Computed values

According to DFT (r2SCAN), C on Si's site near the interface of pseudomorphic Si0.75Ge0.25 on Si(001) (located in Si0.75Ge0.25, interface 1 at a distance of 3.4 Å) (remark: one site in one model; shallow levels aren't counted) has a defect charge q stable over the whole Si0.75Ge0.25 bandgap of 0.00 e.